Computed values

AlGa2Sb3(001) slab (I-4m2), outermost layer a half-occupied layer of Ga, subsurface Sb and Ga, from the bulk band edges by r2SCAN+rVV10 → ionization energy 4.57 eV
lanthanum oxide, aluminum interstitial migration, hexagonal, q = +1 by RPA+ on HSE06's orbitals (remark: The lowest form's or the saddle's largest moves, in the smaller cell and then in HSE06, add up to over 0.8 Å, so HSE06's value is less sure; this method missed its lab check) → migration barrier (within the (0 0 1) plane) 1.07 eV
TlTbS2 (R-3m), (10-14) surface, ending in S over TlTb, from the bulk band edges by HSE06 (remark: 4f levels left out) → ionization energy 4.48 eV
Fe2(HPO3)3 (P63/m), neutral H vacancy, H-rich by r2SCAN+U → formation energy 0.82 eV
BaCu2SnS4 (P3121), Ba on Cu's site by HSE06 → transition level above valence band (+1/-1) 1.28 eV, transition level below conduction band (+1/-1) 0.32 eV
Hf2Y2O5Se2 (I4/mmm), O_Se, at the defect's most favorable μ limit by r2SCAN with HSE06 band edges → formation energy with Fermi level in mid gap 1.71 eV
IrMn3(0001) slab (P63/mmc), outermost layer IrMn3, subsurface IrMn3 by r2SCAN → tensile surface stress averaged over directions 1.3 N/m
ZnBeGe2As4 (I-4), neutral V_Be, Be-rich growth conditions by r2SCAN → unrelaxed formation energy 2.44 eV, change of net moment 0.0 μB
Rb (Im-3m), (211) surface, ending in Rb over Rb by r2SCAN → outer atoms move out from slab middle (Rb) -0.15 Å
wurtzite InN (P63mc), N on In's site by r2SCAN with HSE06 band edges → unpaired electrons (charge +1) 1
orthorhombic inverse perovskite Ca3SiO (Pnma), B_Si, at the defect's most favorable μ limit by r2SCAN with HSE06 band edges → formation energy with Fermi level in mid gap 2.06 eV
Li2PtI6O18 (P3), V_Li, Wyck. 1b, frac. coords. 1/3 2/3 0.45 by r2SCAN with HSE06 band edges (remark: further charges may be stable) → unpaired electrons (charge 0) 1, unpaired electrons (charge -1) 0.00
Ba4Zn3Al (Pmm2), (010) surface, ending in Ba2Zn2 over Ba2ZnAl and, on the other side, ending in Ba2ZnAl over Ba2Zn2 by r2SCAN → mean surface energy 0.59 J/m², mean tensile surface stress averaged over directions 0.2 N/m
LaAgSe2O8(001) slab (P-1), outermost layer O, subsurface O and O, from the bulk band edges by r2SCAN → ionization energy 6.91 eV
Cr4As3(100) slab (Cm), outermost layer As, subsurface Cr and, on the other side, outermost layer As, subsurface Cr and CrAs by r2SCAN → mean surface energy 1.19 J/m², mean tensile surface stress averaged over directions 0.6 N/m
2H-molybdenum sulfide selenide, V_Se by DD-RSH-CAM → transition level above valence band (0/-1) 0.78 eV, transition level below conduction band (0/-1) 0.55 eV